bare monoclinic HfO2(-111), F atom (bonded to Xe, and to Hf of the surface) of intact adsorbed XeF2, coverage 0.76 per nm² by r²SCAN ΔSCF on r²SCAN+rVV10 geometries (remark: not checked against measurements; at best metastable, as a reacted form is lower) → initial-state part of the F 1s shift (relative to F bonded to Xe in gaseous XeF2) 1.38 eV